Simulation summary

- MoNCl3 (P-1), neutral vacant N site (Va_N) (site 2 of 2), 40-atom cell: PBEsol+DMFT long-time d-shell moment in the paramagnet (maximum over sites) 1.248 μ_B, maximum short-time (τ = 0) d-shell moment 1.967 μ_B
- TaPt2Si3 (Pmc2_1): HISS density of states within about 0.4 eV of the Fermi energy 0.221 states/eV per atom
- wurtz-stannite Ag2CdSiS4, Bi substituting for S (Bi_S) (site 1 of 3), 1 in 16: DFT-r2SCAN total spin moment per cell 1 μ_B, largest atomic spin magnetic moment 0.260 μ_B
- Rb2Ag2ZrSe2Te2 (C2), Cs substituting for Rb (Cs_Rb), 1 in 8: r2SCAN+D3(BJ) (remark: doubtful: it includes the strain energy of another functional's geometry) ΔE_sub -0.12 eV
- Sr2NbN3 (C2/c), (001) surface, 6.2 Å film: r2SCAN+SOC (remark: doubtful: it includes the strain energy of another functional's geometry) surface energy 0.98 J m-2
- BaMg2S3 (Immm), (010) surface, 5.2 Å film: DFT-PBEsol electron affinity (EA) 2.60 eV
- CuZnBi (F-43m): PET-MAD-S 1.6 (machine-learned potential) shear modulus (VRH average) 23.33 GPa, Hill-averaged Young's modulus 63.44 GPa, stiffness matrix element C11 104.5 GPa, stiffness matrix element C12 60.91 GPa, stiffness matrix element C44 24.41 GPa, VRH Poisson's ratio 0.360
- WPt6Ni (P4/mmm), neutral H interstitial, 32-atom cell: DFT-r2SCAN maximum host-atom displacement Δr_max 0.067 Å
- RaCoN3 (C2/m), (010) face, 4.5 Å film: DFT-r2SCAN electron affinity (EA) 2.12 eV
- SrCo2Zn3 (P6/mmm), neutral vacant Sr site (Va_Sr), 36-atom cell: vdW-DF2 (remark: doubtful: the moment doesn't fit the electron count, so bands are partly filled on this k-mesh) total spin moment per cell 1.341 μ_B, largest atomic spin magnetic moment 0.957 μ_B
- Mg2Zn4Se4TeS (Cm): DFT-PBEsol mean atomic volume 24.0 Å^3/atom
- Sc5Pt4Ga (P4/mmm), neutral Sc-on-Pt antisite (site 2 of 2), 40-atom cell: OFR2 density of states within about 0.4 eV of the Fermi energy 0.622 states/eV per atom
- ScRhPtZn (F-43m), (110) face, 8.8 Å film: DFT-PBEsol work function Φ 4.29 eV
- Zr2TiS6 (P-3m1), neutral vacant S site (Va_S) (site 1 of 3), 36-atom cell: DFT (LDA) (remark: doubtful: the moment doesn't fit the electron count, so bands are partly filled on this k-mesh) calculated widest gap in the density of states around EF 0.396 eV, calculated ε(lowest unoccupied) − ε(highest occupied) 0.000 eV
- Sr2Cu (C2/m), (010) surface, 4.3 Å film: DFT-PBEsol surface energy 0.56 J m-2
- Cu5Al2Si (I4/mmm), (100) face, 3.8 Å film: DFT (LDA) density of states within about 0.2 eV of the Fermi energy 0.460 states/eV per atom